{"compound": "gas-phase silylation reaction Mo(CH₂CHCH₂)₄ + Si₂H₆ → Mo(CH₂CHCH₂)₃(SiH₃) + SiH₃CH₂CHCH₂", "method": "r2SCAN-D4//ωB97X-D3(BJ)", "remark": "not checked against measurements; part of the path wasn't followed, so the barrier may be higher", "enthalpy barrier at 298 K with respect to the free reactants on the singlet potential energy surface [kJ/mol]": 199.9}
{"compound": "a shorted capacitor of tetragonal (P4mm) PbZr0.5Ti0.5O3 (001) between TiC(001) electrodes", "system": "17 cation planes thick, ending in (Zr,Ti)O2, ordered alloy, rock-salt TiC strained to fit the film, abrupt single-domain model, planes counted from the interface that the polarization points away from", "method": "r2SCAN+rVV10", "remark": "not checked against measurements; the electrode is strained by up to 7.7%", "N(EF) in cation plane 7 [per eV per cation]": 3.5e-07, "N(EF) in cation plane 8 [per eV per cation]": 1.5e-07, "N(EF) in cation plane 9 [per eV per cation]": 3.2e-06, "N(EF) in cation plane 10 [per eV per cation]": 4.5e-06, "N(EF) in cation plane 11 [per eV per cation]": 6.7e-05, "N(EF) in cation plane 12 [per eV per cation]": 0.00015}
{"compound": "sapphire (alumina)", "system": "zirconium-for-aluminum substitution neighboring a zirconium-for-aluminum substitution, charge -1, spin 1/2, about Ci symmetry, nucleus: Al with 6 O at 1.82 to 1.99 Å, 3.24 Å from the atom with the most spin, mean of 2 alike", "method": "DD-PBE0 on HSE06 geometries", "remark": "the isotropic part lacks core polarization", "²⁷Al isotropic hyperfine coupling constant [MHz]": 19.8, "²⁷Al anisotropic hyperfine constant b (A∥ = a + 2b) [MHz]": 0.42}
{"compound": "B3-type GaN with cation-site occupancies of 8.33% Ca and 8.33% Sn", "system": "unstressed, disorder represented by a single Ga₄₀Ca₄Sn₄N₄₈ quasirandom cell", "method": "DFT (r2SCAN)", "remark": "not checked against measurements", "ΔE relative to wurtzite [meV per formula unit]": 15.5}
{"compound": "reaction Ir(EtCp)(cod)* + O* → Ir(cyclo[CCH2CH2CHCHCH2CH2CH])(EtCp)* + OH* on Ir(111) precovered with 5.0 O per nm²", "system": "1.61 nm² cell, cod: 1,5-cyclooctadiene", "method": "harmonic transition-state theory on rev-vdW-DF2", "remark": "this method missed its lab check on clean surfaces' barriers; a lower path, on which other bonds change too, may exist; only an estimate, as no saddle converged; may be too fast, as any rise to the separated fragments isn't counted", "lg(kf/s⁻¹) at 200 °C, site-normalised, unit coverages": 4.0, "lg(kf/s⁻¹) at 300 °C, site-normalised, unit coverages": 5.5, "lg(kf/s⁻¹) at 400 °C, site-normalised, unit coverages": 6.5}
{"compound": "gaseous NbCl5(py)", "system": "name: pentachloro(pyridine)niobium", "method": "binary-encounter-Bethe (BEB) theory on G0W0 levels//ωB97X-D3(BJ)", "remark": "not checked against measurements", "electron-impact total ionization cross section (TICS) at 12 eV [Å²]": 1.09, "electron-impact total ionization cross section (TICS) at 15 eV [Å²]": 5.67, "electron-impact total ionization cross section (TICS) at 20 eV [Å²]": 14.0, "electron-impact total ionization cross section (TICS) at 30 eV [Å²]": 25.2, "electron-impact total ionization cross section (TICS) at 50 eV [Å²]": 33.8, "electron-impact total ionization cross section (TICS) at 70 eV [Å²]": 35.4}
{"compound": "a bilayer of ZrSSe (Se-Zr-S from the bottom) on SnSe2 in AbC AcB stacking", "system": "sites lettered from the bottom, anions in capitals, strained to a common lattice", "method": "DFT (LDA)", "remark": "not checked against measurements", "van der Waals gap (distance between facing atomic planes) [angstrom]": 2.947, "potential step (top vacuum minus bottom vacuum) [mV]": 127.3, "interlayer shear mode of rigid layers [1/cm]": 12.7, "rigid-layer LBM frequency [1/cm]": 32.9}
{"compound": "CH₂C_ad → CHC_ad + H_ad on the (010) facet of ScSi terminated by both Sc and Si (axis lengths c < a < b)", "method": "r2SCAN+rVV10//rev-vdW-DF2", "remark": "the same calculation in rev-vdW-DF2 missed its lab check", "ETS − EIS, with the adsorbed reactant as initial state [eV]": 0.98}
{"compound": "amorphous SiO2 of ordinary density, built by bond switching", "system": "one HF molecule, at one cell's lowest site, centred 2.49 Å from the nearest atom of the undisturbed glass, closest contact H to O 1.62 Å", "method": "r2SCAN+rVV10", "remark": "not checked against measurements; the glass is a bond-switching model", "energy of solution from the gas phase (negative if energetically favourable) [eV]": -0.59, "ΔZPE of dissolution [eV]": 0.07}
{"compound": "amorphous In-Ga-O with In:Ga = 2:1", "system": "O atom (bonded to 3 In and 1 Ga at 1.90 to 2.31 Å), quenched sample no. 5, free of defects", "method": "HSE06 on r2SCAN geometries", "remark": "such values missed their lab check; a learned potential made the glass", "¹⁷O quadrupole coupling C_Q (eQV_zz/h) [MHz]": -2.55}
{"compound": "gaseous Rh(hfac)(CO)2", "system": "name: dicarbonyl(hexafluoroacetylacetonato)rhodium", "method": "binary-encounter-Bethe (BEB) theory on G0W0 levels//ωB97X-D3(BJ)", "remark": "not checked against measurements", "maximum of the total ionization cross section σ_ion(E) for electron collisions [Å²]": 29.5, "electron energy at which the ionization cross section peaks [eV]": 100}
{"compound": "a-InGaZnO₄ model prepared by cooling at 3 K/ps", "system": "In atom (bonded to 5 O; 2.86 Å from the defect) at an O vacancy (charge +2; the missing O was bonded to 2 In and 1 Ga; nearest metals Ga at 2.3 Å, In at 2.5 Å, Zn at 2.6 Å, In at 2.9 Å and Zn at 3.2 Å)", "method": "DFT (r2SCAN)", "remark": "such values missed their lab check, which had only other elements; a learned potential made the glass; includes a lasting rearrangement of the glass; the sign means little, as η is near 1", "¹¹⁵In nuclear quadrupole coupling constant (C_Q) [MHz]": -106, "quadrupolar asymmetry": 0.99}
{"compound": "amorphous indium gallium zinc oxide with an atomic ratio of In:Ga:Zn = 2:3:1", "system": "O atom (bonded to 2 In and 1 Ga; 3.27 Å from the defect) at an O vacancy holding one H (charge -1; as H on metal; the missing O was bonded to 1 In, 2 Ga and 1 Zn; nearest metals In at 1.6 Å, Ga at 2.0 Å, Ga at 2.1 Å, Zn at 2.7 Å and Ga at 3.5 Å)", "method": "DFT (r2SCAN)", "remark": "not checked against measurements; a learned potential made the glass; it may ionize in a larger cell; metals trap two of the electrons, and in HSE06 such forms are almost never as stable as charge +1; without the cell's charged background, about 0.2 eV higher per unit of positive charge; with the core hole its sign may differ", "initial-state O 1s core-level binding energy shift relative to the O average in the defect-free film [eV]": -0.42, "O 1s binding energy shift in the initial-state approximation, relative to the same atom without the defect [eV]": -0.38}
{"compound": "wurtzite aluminum nitride", "system": "arsenic-for-aluminum substitution, M_tot = 1 μ_B at q = -1, M_tot = 0 μ_B at q = -2", "method": "DFT (r2SCAN)", "remark": "one charge is never the lowest (negative U); such values missed their lab check", "PL band width W(0 K) for hole capture by the -2 state [eV]": 0.51}
{"compound": "4H-SiC (11-20), clean", "system": "C atom (bonded to 3 H and O) of intact adsorbed MeOH, adsorbed at a surface density of 0.93 × 10¹⁴ per cm²", "method": "r2SCAN on r2SCAN+rVV10 geometries", "remark": "at best metastable, as a reacted form is lower; less sure, as electrons probably drifted into a level that the hole pulls down", "net Bader charge of the core-ionized carbon atom, core-hole charge included [e]": -0.61, "Bader electrons gained by the adsorbate upon core-hole creation (overestimates the charge transfer)": 0.23}
{"compound": "Mo-site-doped 2H-MoSe₂ (P63/mmc) with an atomic ratio Re/(Mo + Re) of 4.17% (6.7×10²⁰ cm⁻³)", "system": "ordered uncharged dopants in a bulk layered crystal, r2SCAN+rVV10-optimized lattice of the undoped material, spin-orbit effects ignored", "method": "r2SCAN on r2SCAN+rVV10 geometries", "remark": "not checked against measurements; the sampled k-points may miss some valleys", "height of the Fermi level above the conduction band bottom in the undoped crystal with the same free-electron density and a uniform neutralising background [eV]": 0.133}
{"compound": "amorphous In-Zn-O with In:Zn = 5:1", "system": "O atom (of a hydroxyl; neighbours In at 2.09 Å (which has 5 O), In at 2.16 Å (6 O); H at 0.978 Å; 0.98 Å from the defect) at an O vacancy holding two H (charge +2; as one H on metal and a hydroxyl; the missing O was bonded to 2 In and 1 Zn; nearest metals Zn at 1.8 Å, In at 2.2 Å, In at 2.5 Å, In at 3.4 Å and In at 3.4 Å)", "method": "DFT (r2SCAN)", "remark": "not checked against measurements; a learned potential made the glass; without the cell's charged background, about 0.2 eV higher per unit of positive charge; with the core hole its sign may differ", "initial-state O 1s core-level binding energy shift relative to the O average in the defect-free film [eV]": 0.89, "O 1s binding energy shift in the initial-state approximation, relative to the same atom without the defect [eV]": 1.07}
{"compound": "lone P atom on free-standing monolayer h-BN with one B vacancy whose 3 bordering atoms are exchanged for O", "system": "in its as-landed position", "method": "r2SCAN+rVV10", "total magnetic moment [Bohr magnetons]": 3}
{"compound": "TiO₂ (anatase, 16 f.u.) with Nd on 1 of the Ti sites and 1 H in interstitial positions", "system": "lowest in energy of the configurations tested, no applied stress, space group Pm", "method": "r2SCAN+rVV10", "remark": "not checked against measurements", "ECN of Nd": 5.9, "maximum displacement of neodymium atoms from their ideal sites [angstrom]": 0.04, "maximum displacement of oxygen atoms from their ideal sites [angstrom]": 0.68, "⟨H–X⟩ bond length [angstrom]": 0.971, "minimum bond length around H [angstrom]": 0.971, "ECN of H": 1}
{"compound": "diamond (carbon)", "system": "substitutional beryllium atom neighboring a substitutional beryllium atom, energetically preferred configuration in each charge state", "method": "hybrid DFT (HSE06)", "CTL (0/-1) referenced to the valence band edge, cell volume changed hydrostatically by -1.5% [eV]": 1.272, "CTL (0/-1) referenced to the valence band edge, cell volume changed hydrostatically by +1.5% [eV]": 1.189, "ε(0/-1) − E_VBM at -2% (001) biaxial strain, lowest-energy orientation [eV]": 1.118, "ε(0/-1) − E_VBM at +2% (001) biaxial strain, lowest-energy orientation [eV]": 0.846, "thermodynamic transition level (0/-1) relative to the valence band maximum, uniaxial stress along [110] giving -1% strain, energetically preferred orientation [eV]": 1.175, "thermodynamic transition level (0/-1) relative to the valence band maximum, uniaxial stress along [110] giving +1% strain, energetically preferred orientation [eV]": 1.100}
{"compound": "Si–H bond of SiH(GeH₃)₂–H, a SiGe cluster model, cleaved by HF₂⁻ with NH₄⁺ in water", "system": "3 additional explicit water molecules, 1 M preassociated etchant, associative pathway", "method": "r2SCAN-D4/SMD//B3LYP-D4", "remark": "this method missed its lab check", "G_rel of the reactant complex (RC) at 25 °C, with the infinitely separated reactants set to zero [kJ/mol]": 27.8, "Gibbs free energy of the first transition state (Si-F bond formation and 2 H transfers) relative to the separated reactants at 25 °C [kJ/mol]": 71.4, "ΔG(INT) vs. separated reactants (adduct, 25 °C) [kJ/mol]": 59.1, "Gibbs free energy ΔG at 25 °C of the second transition state, in which the Si–H bond breaks and hydrogen is transferred, referenced to infinitely separated reactants [kJ/mol]": 73.2, "ΔG(separated reactants → product complex) at 25 °C [kJ/mol]": -37.5}
{"compound": "Ti_Ir at the IrAl(110)/α-quartz SiO₂(0001) coincidence interface with O-terminated SiO₂", "system": "1 solute per 1.27 nm², 10:6 surface unit cell match, twist angle 0°, SiO₂ strain 1.4% and -0.6%", "method": "DFT-PBEsol", "remark": "not checked against measurements; an idealized interface, with no sites tried inside the SiO2; the partner has distorted", "lowest segregation energy, referenced to a substitutional site in bulk IrAl (negative values favour segregation) [eV]": -4.26}
{"compound": "gaseous ZnMe(iBu)", "system": "name: isobutyl(methyl)zinc", "method": "binary-encounter-Bethe (BEB) theory on G0W0 levels//ωB97X-D3(BJ)", "remark": "not checked against measurements", "electron-impact total ionization cross section (TICS) at 70 eV [Å²]": 18.1, "electron-impact total ionization cross section (TICS) at 100 eV [Å²]": 17.8, "electron-impact total ionization cross section (TICS) at 200 eV [Å²]": 14.5, "electron-impact total ionization cross section (TICS) at 500 eV [Å²]": 8.86, "electron-impact total ionization cross section (TICS) at 1000 eV [Å²]": 5.51}
{"compound": "protonolysis reaction BBr₃(g) + H₂O₂(g) → BBr₂OOH(g) + HBr(g)", "method": "ωB97M-V//ωB97X-D3(BJ)", "Eckart tunnelling factor κ at 100 °C for the highest TS": 2.7, "Eckart tunnelling factor κ at 200 °C for the highest TS": 1.8, "Eckart tunnelling factor κ at 300 °C for the highest TS": 1.5, "Eckart tunnelling factor κ at 400 °C for the highest TS": 1.3}
{"compound": "RuTi", "space_group": "Pm-3m", "system": "iridium diffusion by exchange with a vacancy, substitutional on the Ru site, paired with V_Ru", "method": "RPBE on r2SCAN geometries", "remark": "not checked against measurements", "Eb(solute–vacancy), with Eb > 0 for attraction [eV]": 0.15}
{"compound": "initially bare GaAs(110), after adsorbing 17.7 O per nm²", "system": "1.35 nm² cell", "method": "r2SCAN+rVV10", "remark": "a rebuilt layer, which a real surface needn't reach", "initial mean Bader charge on lifted surface Ga with 4 bonds to added O [e]": 0.68, "average Bader atomic charge after the modification, for lifted surface Ga bonded to 4 of the added O [e]": 1.98}
{"compound": "extra O atom at an interstitial site near the amorphous ZrO₂/amorphous Al₂O₃ interface", "system": "5.3 Å from interface 1 in a-ZrO₂, bonded to 3 Zr for q = +2 and to 3 Zr for q = -2", "method": "DFT (r2SCAN)", "remark": "one site in one model; the glass itself may hold the carrier; the defect moves or rebonds away from this site; not converged with the cell's size; its depth differs with its charge; the same calculation in HSE06 missed its lab check", "(+2/0) charge transition level above the VBM of amorphous ZrO₂ [eV]": 0.05}
{"compound": "gaseous GaCl2(OiPr)", "system": "name: dichloro(isopropoxo)gallium", "method": "G0W0@ωB97X-D3(BJ)//ωB97X-D3(BJ)", "remark": "not checked against measurements", "IE of occupied level 20, numbered from the top with degenerate levels merged [eV]": 27.5, "IE of occupied level 21, numbered from the top with degenerate levels merged [eV]": 27.8, "IE of occupied level 22, numbered from the top with degenerate levels merged [eV]": 27.9, "IE of occupied level 23, numbered from the top with degenerate levels merged [eV]": 31.0}
{"compound": "ferroelectric lithium tantalate", "system": "sodium-for-tantalum substitution", "method": "hybrid DFT (HSE06)", "remark": "this charge state isn't settled", "nearest-neighbor Na-O distance (charge state 0) [angstrom]": 2.07, "off-center displacement of Na (charge state 0) [angstrom]": 0.40}
{"compound": "c-indium oxide", "system": "tellurium-for-oxygen substitution, energetically preferred configuration in each charge state", "method": "DFT (r2SCAN)", "remark": "not checked against measurements", "defect relaxation volume for q = 0 [Å3]": 26.4, "biaxial strain coefficient of the defect formation energy ((001) plane, tensile positive), lowest value over all orientations, charge state 0 [meV/%]": -321, "biaxial strain coefficient of the defect formation energy ((001) plane, tensile positive), highest value over all orientations, charge state 0 [meV/%]": -205, "dE_f/dε for uniaxial stress ∥ [110] (ε > 0 in tension, q = 0, min. over orientations) [meV/%]": -171, "strain sensitivity of the defect formation energy under [110] uniaxial tensile stress, signed maximum over orientations (q = 0) [meV/%]": -41}
{"compound": "Al(CH₃)₃* → Al(CH₃)₂* + CH₃* on (CH₃)₃CN-precovered Mo(321) (3.0 (CH₃)₃CN/nm²)", "system": "slab cell with a surface area of 1.67 nm²", "method": "r2SCAN+rVV10//rev-vdW-DF2", "remark": "the same calculation in rev-vdW-DF2 missed its lab check on clean surfaces' barriers; the layer has a lower arrangement that the search missed; the layer rearranges into a higher form than its reference, and a lower one may exist; the search may have missed a lower arrangement of the layer", "Ea,app (from the gas-phase reactant) [eV]": -1.29}
{"compound": "NbOI₂-structured monolayer NbOCl₂", "system": "biaxial strain ε = -2%, relaxation started from a polar configuration", "method": "HSE06 on r2SCAN+rVV10 geometries", "remark": "not checked against measurements; it has no polar well", "calculated Eg [eV]": 1.78}